First-principles data

According to mBEEF, AgAuHg2S2 [P-1] (remark: doubtful: it relaxed to a cell whose proportions differ from the given one's by over 8%) has a mean atomic volume of 27.6 A^3/atom.
According to PET-OMAD-S (machine-learned potential), the gold tin antimonide AuSn4Sb [C2/c] has a mean atomic volume of 25.7 A^3/atom.
At the GGA-PBEsol level, SrHN [Pnma] shows a mean atomic volume of 13.5 A^3/atom.
At the MACE-MPA-0 (machine-learned potential) level, MgTi2Pt2 intermetallic [P4/mbm] shows a mean atomic volume of 17.2 A^3/atom.
At the SevenNet-0 (machine-learned potential) level, TaCo2Ni [I-4m2] shows a mean atomic volume of 12.2 A^3/atom.
According to PET-OMat-S (machine-learned potential), the ruthenium nickel aluminum germanide Ru4NiAl4Ge [Cm] has a mean atomic volume of 13.3 A^3/atom.
At the HSE level, B2AsP [Pmc21] shows a mean atomic volume of 12.5 A^3/atom.
According to GGA-PBEsol, V3Cr2Ru [P4/mmm] has a mean atomic volume of 12.3 A^3/atom.
At the r²SCAN level, Sr2Pd6Ga intermetallic [C2/m] shows a mean atomic volume of 19.1 A^3/atom.
According to GGA-PBEsol, the titanium vanadium molybdenum nitride TiVMo2N4 [P3m1] has a mean atomic volume of 9.4 A^3/atom.
At the GGA-PBEsol level, the zirconium palladium platinum arsenide Zr3Pd2Pt2As4 [Fmm2] shows a mean atomic volume of 20.1 A^3/atom.
According to r2SCAN+rVV10, Rh3NiGa2 intermetallic [P4/mmm] has a mean atomic volume of 13.0 A^3/atom.
According to GGA-PBEsol, TiTa2Ru5Al2 intermetallic [P4/mmm] has a mean atomic volume of 14.4 A^3/atom.
At the r²SCAN level, the cesium zinc tin telluride Cs2ZnSnTe4 [I-42m] shows a mean atomic volume of 39.2 A^3/atom.
According to r²SCAN, the potassium sodium lead oxide K2Na2PbO4 [C2/m] has a mean atomic volume of 16.9 A^3/atom.
At the r2SCAN+D4 level, Al2Ga3N2P3 [Cm] shows a mean atomic volume of 15.9 A^3/atom.
According to PET-OMat-S+D3(BJ) (machine-learned potential), PbBrI [P-62m] has a mean atomic volume of 31.7 A^3/atom.
According to GGA-PBEsol, TiCrSiN [R3m] has a mean atomic volume of 11.3 A^3/atom.
According to GGA-PBEsol, Co4NiPt4Cu intermetallic [Cm] has a mean atomic volume of 12.6 A^3/atom.
At the HSE level, AgBC4P3N [R3m] shows a mean atomic volume of 25.2 A^3/atom.
At the MACE-MPA-0 (machine-learned potential) level, MnCo4Ga5 intermetallic [P4/mmm] shows a mean atomic volume of 12.3 A^3/atom.
At the PET-OMat-S (machine-learned potential) level, Pt5LiAg2 intermetallic [Fmmm] shows a mean atomic volume of 15.6 A^3/atom.
According to r²SCAN, Cu4Ge2S2Te3Se [P1] has a mean atomic volume of 22.9 A^3/atom.
According to MACE-MPA-0 (machine-learned potential), PbCd2Se3 [C2/c] has a mean atomic volume of 25.7 A^3/atom.
According to HSE, the cesium lithium bismuth bromide CsLi2BiBr6 [R-3] has a mean atomic volume of 37.6 A^3/atom.
According to rev-vdW-DF2, the tantalum zinc bromide Ta2ZnBr6 [C2/m] has a mean atomic volume of 24.3 A^3/atom.
At the GGA-PBEsol level, HgAg2SiOSe3 [Cm] shows a mean atomic volume of 23.0 A^3/atom.
According to GGA-PBEsol, CoAl3 [P-3m1] has a mean atomic volume of 14.0 A^3/atom.
According to GGA-PBEsol, the iron aluminum indium silicide Fe6Al3InSi6 [P1] has a mean atomic volume of 12.3 A^3/atom.
At the PBEsol0+SOC level, TaNb3Sn2O12 [P1] shows a mean atomic volume of 12.6 A^3/atom.
According to PET-MAD-S 1.6+D3(BJ) (machine-learned potential), the cesium silver arsenide Cs3Ag3As2 [R-3m] has a mean atomic volume of 32.2 A^3/atom.
At the HSE level, AuGaS2 [Cc] shows a mean atomic volume of 22.6 A^3/atom.